First-principles data

r2SCAN+U predicts that monoclinic SrCoGe2O6 in C2/m, #12 has a volumetric mass density of 4.96 g/cm3.
DFT (r2SCAN) gives tetragonal SrLa3Bi3Te in P4/mmm, #123 a volumetric mass density of 7.04 g/cm3, an E_hull (compound itself excluded from the hull) of 20 meV per atom, a cohesive energy of 4.31 eV atom⁻¹ and a D(EF) of 0.018 per eV per atom.
DFT (PBE) predicts that tetragonal CsLiWO4 (cesium lithium tungstate) in I-4, #82 has a volumetric mass density of 4.03 g/cm3, an E_hull (compound itself excluded from the hull) of 65 meV per atom and a cohesive energy of 5.55 eV atom⁻¹.
DFT (r2SCAN) gives CaRh4Be2Ge2 in I4/mmm a volumetric mass density of 7.80 g/cm3, a cohesive energy of 5.06 eV atom⁻¹ and a D(EF) of 0.363 per eV per atom.
r2SCAN+rVV10 gives hexagonal Sc2ZrAs2Se2 in P6_3/mmc, #194 a volumetric mass density of 4.81 g/cm3, an E_hull (compound itself excluded from the hull) of 109 meV per atom, a cohesive energy of 5.25 eV atom⁻¹ and a D(EF) of 0.23 per eV per atom.
r2SCAN+rVV10 gives cubic SrCa3S4 in Pm-3m, #221 a volumetric mass density of 2.90 g/cm3, an E_hull (compound itself excluded from the hull) of 26 meV per atom and a cohesive energy of 5.07 eV atom⁻¹.
r2SCAN+U predicts that trigonal NaMnFeF6 in P321, #150 has a volumetric mass density of 3.50 g/cm3 and an E_hull (compound itself excluded from the hull) of -9 meV per atom.
DFT (r2SCAN) predicts that monoclinic Na2TiTaO5F in Pc, #7 has a volumetric mass density of 5.43 g/cm3, an E_hull (compound itself excluded from the hull) of 18 meV per atom and a cohesive energy of 6.01 eV atom⁻¹.
DFT (r2SCAN) predicts that Cs2RbYF6 in Fm-3m has a volumetric mass density of 4.09 g/cm3, an E_hull (compound itself excluded from the hull) of 11 meV per atom and a cohesive energy of 4.72 eV atom⁻¹.
DFT (r2SCAN) gives tetragonal ZrMnIr2 in P4/mmm, #123 a volumetric mass density of 13.94 g/cm3, an E_hull (compound itself excluded from the hull) of -56 meV per atom, a cohesive energy of 6.57 eV atom⁻¹ and a D(EF) of 0.29 per eV per atom.
DFT (r2SCAN) predicts that KGd(SeO4)2 in P-3m1 has a volumetric mass density of 3.77 g/cm3, an E_hull (compound itself excluded from the hull) of -2 meV per atom and a cohesive energy of 4.37 eV atom⁻¹.
r2SCAN+rVV10 predicts that rhombohedral BaCaSe2 in R-3m, #166 has a volumetric mass density of 4.54 g/cm3, an E_hull (compound itself excluded from the hull) of 40 meV per atom and a cohesive energy of 4.79 eV atom⁻¹.
r2SCAN+rVV10 predicts that Li3Tl3Gd2F12 in P1 has a volumetric mass density of 6.35 g/cm3, an E_hull (compound itself excluded from the hull) of 117 meV per atom and a cohesive energy of 4.76 eV atom⁻¹.
DFT (r2SCAN) predicts that Ba2Cu2MnO2Se2 in I4/mmm has a volumetric mass density of 6.37 g/cm3, an E_hull (compound itself excluded from the hull) of 115 meV per atom and a cohesive energy of 4.53 eV atom⁻¹.
DFT (r2SCAN) gives fergusonite lutetium tantalate in C2/c, #15 a volumetric mass density of 9.77 g/cm3 and an E_hull (compound itself excluded from the hull) of -59 meV per atom. In experiments on LuTaO4 (phase not stated), the density is 9.75 g/cm³.
DFT (r2SCAN) gives Na2BaTiO4 in I-42m a volumetric mass density of 4.04 g/cm3, an E_hull (compound itself excluded from the hull) of 7 meV per atom and a cohesive energy of 5.26 eV atom⁻¹.
DFT (r2SCAN) gives orthorhombic Sr2Fe3As4 in Ccce, #68 a volumetric mass density of 5.57 g/cm3, a cohesive energy of 3.88 eV atom⁻¹ and a D(EF) of 0.217 per eV per atom.
DFT (r2SCAN) predicts that hexagonal IrB2 (iridium diboride) in P6_3/mmc, #194 has a volumetric mass density of 12.47 g/cm3, an E_hull (compound itself excluded from the hull) of 110 meV per atom, a cohesive energy of 6.56 eV atom⁻¹ and a D(EF) of 0.36 per eV per atom.
r2SCAN+rVV10 predicts that hexagonal Rb2AuBi in P6_3/mmc, #194 has a volumetric mass density of 6.68 g/cm3, an E_hull (compound itself excluded from the hull) of 113 meV per atom, a cohesive energy of 2.38 eV atom⁻¹ and a D(EF) of 0.06 per eV per atom.
DFT (PBE) gives hexagonal ThOs2 in P6_3/mmc, #194 (spin-restricted) a volumetric mass density of 17.66 g/cm3, a cohesive energy of 7.94 eV atom⁻¹ and a D(EF) of 0.99 per eV per atom.
rev-vdW-DF2 predicts that rhombohedral Lu2CI2 in R-3m, #166 has a volumetric mass density of 8.13 g/cm3 and an E_hull (compound itself excluded from the hull) of -41 meV per atom.
DFT (r2SCAN) predicts that trigonal MgSO4 (magnesium sulfate) in P3_121, #152 has a volumetric mass density of 2.39 g/cm3, an E_hull (compound itself excluded from the hull) of 51 meV per atom and a cohesive energy of 4.74 eV atom⁻¹. Measurements on MgSO4 (orthorhombic) find a density of 2.908 g/cm³ (calculated crystallographic density). Measurements on MgSO4 (phase not stated) find a cohesive energy of 2708.1 kJ/mol (enthalpy of atomisation at 298 K).
r2SCAN+rVV10 predicts that AuPTe in P21 has a volumetric mass density of 7.84 g/cm3, an E_hull (compound itself excluded from the hull) of 150 meV per atom and a cohesive energy of 3.24 eV atom⁻¹.
DFT (r2SCAN) gives hexagonal Zr3Ru3As2P in P-62m, #189 a volumetric mass density of 8.74 g/cm3, an E_hull (compound itself excluded from the hull) of 2 meV per atom, a cohesive energy of 6.05 eV atom⁻¹ and a D(EF) of 0.68 per eV per atom.